Calculated properties

oxidative addition Mo(CO)₅(g) + HCl(g) → MoHCl(CO)₅(g) by ωB97M-V//ωB97X-D3(BJ) (remark: this method missed its lab check on transition metals' reaction enthalpies) -> 298 K reaction enthalpy -84.9 kJ mol⁻¹, Gibbs free energy of reaction at 100 °C and 1 bar -35.6 kJ mol⁻¹, Gibbs free energy of reaction at 200 °C and 1 bar -22.2 kJ mol⁻¹, Gibbs free energy of reaction at 300 °C and 1 bar -8.8 kJ mol⁻¹, Gibbs free energy of reaction at 400 °C and 1 bar 4.4 kJ mol⁻¹
W (Im-3m), Cl migration by the interstitial mechanism by r²SCAN + harmonic transition-state theory (remark: not checked against measurements; most of the impurity would be trapped at vacancies, so a measured diffusivity would be lower) -> log10 of the diffusion coefficient in m²/s at 100 °C -9.5, log10 of the diffusion coefficient in m²/s at 400 °C -8.4, log10 of the diffusion coefficient in m²/s at 800 °C -7.9, activation energy for diffusion from the Arrhenius slope at 400 °C 0.18 eV, log10 D0 (D0 in m²/s, T = 400 °C) -7.1
(100) surface of LiF, reaction Li* + F* + Zn(C2H5)2(g) → Li(C2H5)* + ZnF(C2H5)(g) at a top Li atom (originally bonded to 5 F), 1.18 nm² slab cell by RPBE//r²SCAN+rVV10 (remark: not checked against measurements) -> reaction energy of the ligand's uptake 2.68 eV
magnesium oxide MgO, vacant magnesium site, q = -2 by r²SCAN -> q_Bader(O) averaged over 6 atoms 2.2 Å from the defect center -1.64 e, q_Bader(Mg) averaged over 10 atoms 2.9 Å from the defect center 1.67 e, q_Bader(Mg) averaged over 2 atoms 4.2 Å from the defect center 1.66 e
initially bare Ru(0001), after adsorbing 5.3 O per nm², removal of one surface atom as RuO4(g), 0.76 nm² cell by r²SCAN+rVV10 (remark: not checked against measurements; an upper bound) -> removal energy at the easiest site found, with any ligands taken from the surface 11.30 eV
the gas-phase reaction Ti(NH2)(NMe2)3 → Ti(NMe2)3 + NH2 by a collision-limit estimate on ωB97M-V//PBE0-D3(BJ) (remark: not checked against measurements) -> upper bound on log10(k∞/s⁻¹) at 200 °C -22.6, upper bound on log10(k∞/s⁻¹) at 300 °C -15.7, upper bound on log10(k∞/s⁻¹) at 400 °C -10.8
the reaction Al(N(CH3)2)Cl2* → AlCl2* + N(CH3)2* on Al-terminated γ-TiAl(110) by harmonic transition-state theory on RPBE//rev-vdW-DF2 -> log10 of the forward rate constant in s⁻¹ at 200 °C 4.4, log10 of the forward rate constant in s⁻¹ at 300 °C 6.0, log10 of the forward rate constant in s⁻¹ at 400 °C 7.1, log10(k_rev/s⁻¹) at 300 °C, per site at unit coverages 8.1, log10 of the reactive sticking coefficient at 300 °C -1.2
amorphous In-Ga-O with In:Ga = 3:1, O atom (bonded to 3 In and 1 Ga at 2.09 to 2.38 Å), pristine, quenched model 4 by r²SCAN (remark: such values missed their lab check; a learned potential made the glass; the sign means little, as η is near 1) -> nuclear quadrupole coupling constant C_Q of ¹⁷O 2.44 MHz, quadrupolar asymmetry parameter ηQ 0.93
clean AlN (10-10), reaction SiH4(g) → SiH3* + H* (dissociative adsorption; SiH3 goes to the Al atom and H to the N atom) at two top atoms that surface each other across a trough (bare Al and bare N), in-plane supercell area 1.23 nm² by r²SCAN+rVV10 -> transition-state interatomic distance of the Si–Al bond made in the reaction 2.84 Å, transition-state interatomic distance of the H–N bond made in the reaction 1.59 Å, TS bond length of the Si–H bond that is cleaved 1.71 Å, lower bound on the imaginary frequency of the transition state 1023 cm⁻¹
As₂Se₃ (No. 12), substitutional lanthanum on the arsenic site, 4i lattice site, nearest-neighbour shell of 3 Se atoms, mean separation 2.47 Å by r²SCAN+rVV10 with HSE06 band edges (remark: this method missed its lab check) -> single stable charge state of the dopant 0.00 e
Al(CH₃)₃ on the Al-precovered (14.3 atoms nm⁻²), Al/Co-terminated CoAl(110) surface, slab cell with a surface area of 0.91 nm² by rev-vdW-DF2 (remark: an adsorbed state may be short-lived; it may split as it lands) -> shortest Al-Al bond length at the adsorbate/surface interface 2.67 Å, closest C(ads)–Al(surf) contact 2.13 Å, longest aluminum-carbon bond length in the adsorbate 2.25 Å
amorphous InGaZnO₄ with a low mass density of 4.75 g cm⁻³, O atom (neighbours In at 2.07 Å (which has 5 O), Zn at 2.13 Å (5 O), In at 2.22 Å (5 O), In at 2.27 Å (5 O)), pristine, quenched model 1, 1 eV broadening, energies calibrated against the measured ZnO peak by LAK with a full core hole on r²SCAN geometries (remark: such values missed their lab check; a learned potential made the glass) -> O K-edge absorption onset at a cross section of 0.25 Mb 531.02 eV, O K-edge absorption centroid position in the 528–548 eV window 538.22 eV, oxygen K-edge absorption peak energy (1st of 4 peaks) 532.6 eV, energy of the 2nd of 4 maxima in the oxygen K-edge X-ray absorption spectrum 538.0 eV, E_peak (O K-edge absorption, peak 3 of 4) 542.8 eV, position of the 4th of 4 absorption peaks at the O K edge 545.5 eV
gallium nitride GaN, substitutional cerium on the gallium site by r²SCAN -> unpaired electron count at charge +1 0.0, unpaired electron count at charge 0 1, Ce local moment for q = 0 (PAW sphere) 0.78 μB
monoclinic HfO₂ (No. 14), carbon-silicon pair (C_O–Si_Hf), charge +1, spin 1/2, on the O site with 4 Hf at a mean 2.20 Å, about C1 symmetry, nucleus: Hf with 7 O at 2.02 to 2.30 Å, 3.19 Å from the atom with the most spin by DD-PBE0 on HSE06 geometries (remark: this charge is never the stable one; the isotropic part lacks core polarization) -> isotropic hyperfine coupling constant of ¹⁷⁷Hf 15.0 MHz, dipolar ¹⁷⁷Hf hyperfine coupling constant T (A∥ = a_iso + 2T) 1.13 MHz
SiMe4 adsorbed on amorphous SiO2 with 4.1 Si-CH3 per nm², intact molecule, surface coverage 0.69 nm^-2 by r²SCAN+rVV10 (remark: not checked against measurements; one small patch, and a learned potential made the glass) -> adsorption energy (negative if bound) -0.36 eV
Ta-Pd compound TaPd₂ (No. 71) by RPBE + Boltzmann transport (remark: the same calculation in r2SCAN missed its lab check) -> λa at 295 K, electron mean free path from (ρλ)_a/ρph,a 5.36 nm, electron mean free path λ along b at 295 K, from the ρλ product and the phonon-limited resistivity 6.61 nm, electron mean free path λ along c at 295 K, from the ρλ product and the phonon-limited resistivity 6.33 nm, a-axis electron mean free path at 295 K (current-weighted average) 7.71 nm, current-weighted electron mean free path along the b axis at 295 K 7.56 nm, current-weighted electron mean free path along the c axis at 295 K 8.17 nm
gas-phase dissociative ionization e⁻ + AlMe2(nBu) → AlMe2⁺ + nBu + 2 e⁻ by B2GP-PLYP-D3(BJ)//ωB97X-D3(BJ) (remark: not checked against measurements) -> thermodynamic threshold (T = 0 K) 9.38 eV
zinc blende GeSi, substitutional bismuth on the germanium site, ordered cell, defect charge +1 by HSE -> nearest-neighbor Bi–Si distance (4 Si atoms) 2.62 Å, stretching force constant between bismuth and each of its 4 nearest silicon atoms 7.4 eV/Å²
the gas-phase ion-pair formation e⁻ + SnCl3(OiPr) → SnCl2(OiPr)⁺ + Cl⁻ + e⁻ by B2GP-PLYP-D3(BJ)//ωB97X-D3(BJ) (remark: not checked against measurements) -> thermodynamic threshold (T = 0 K) 8.09 eV
rhombohedral Sb₂Te₃, substitutional chromium on the antimony site by r²SCAN+rVV10 -> unpaired electron count at charge 0 3, Cr local moment for q = 0 (PAW sphere) 3.00 μB
clean monoclinic WO₃(001), ordered monolayer of the thiol C11H24OS (R-SH → RS* + H*, R = 11-hydroxyundecyl, H* on a surface anion) by optB88-vdW on rev-vdW-DF2 geometries (remark: this kind of calculation missed its lab check; at one density or more, protons moved, so the layer isn't quite the equation's product) -> surface coverage giving the lowest energy per molecule, out of 1.84 and 3.69 3.69 molecules/nm²
clean Si(001)-(2×1) with rebonded SB steps, reaction Ge2H6(g) → Ge2H5* + H* (dissociative adsorption) at two neighbouring rebonded atoms at a step's foot (bare Si and bare Si), in-plane supercell area 4.73 nm² by rev-vdW-DF2//r²SCAN+rVV10 (remark: not checked against measurements; a structure isn't fully relaxed; its electronic state is in doubt; the steps were kept buckled, though a level form with spins is lower in some methods) -> overall reaction energy, from the separated reactants to the product -2.47 eV
single adsorbed Cu atom on Cu(111) surface-alloyed with Si to 25% of the top layer by GGA-PBEsol (remark: the same calculation in r2SCAN+rVV10 missed its lab check on metal adatoms; the added element's arrangement is assumed) -> ΔE_ads from the free atom (negative = exothermic) -3.067 eV
bare Ge(100), with buckled dimers (p(2×2)), Hf atom (in Cl3Hf; bonded to 3 Cl, and to 2 Ge of the surface) of the adsorbed product of the step HfCl4 → HfCl3* + Cl*, coverage 0.78 per nm² by HSE06 ΔSCF on r²SCAN+rVV10 geometries (remark: not checked against measurements; the product may have lower forms; less sure, as electrons probably drifted into a level that the hole pulls down; less sure for a transition metal in a compound) -> Hf 4f7/2 chemical shift referenced to the hafnium atom bonded to 4 Cl in the free HfCl₄ molecule -2.89 eV